DFT results

[r2SCAN+rVV10+SOC] W4Mo3 [R3m], (11-20) surface plane, d_slab = 11.1 Å (remark: doubtful: it includes the strain energy of another functional's geometry): γ_surf = 3.69 J/m²
[r²SCAN] Ag2HgSI2 [Cmc2_1], (100) surface plane, d_slab = 6.8 Å: γ_surf = 0.16 J/m²
[PET-MAD-S 1.6 (machine-learned potential)] Pt2B [Fddd], (010) surface plane, d_slab = 8.6 Å: γ_surf = 1.61 J/m²
[HSE06] Mg3Pb4Se7 [C2/m], (100) surface plane, d_slab = 8.3 Å: γ_surf = 0.30 J/m²
[GGA-PBEsol] Rh2PdZn3 [P4/mmm], (110) surface plane, d_slab = 8.4 Å: γ_surf = 1.86 J/m²
[TM] MgHfAs2 [R-3m], (10-10) surface plane, d_slab = 6.6 Å (remark: doubtful: it includes the strain energy of another functional's geometry): γ_surf = 1.38 J/m²
[GGA-PBEsol] KTlI2 [R-3m], (11-20) surface plane, d_slab = 12.3 Å: γ_surf = 0.17 J/m²
[LDA] MnN [I4/m], (110) surface plane, d_slab = 15.8 Å (remark: doubtful: it includes the strain energy of another functional's geometry): γ_surf = 1.12 J/m²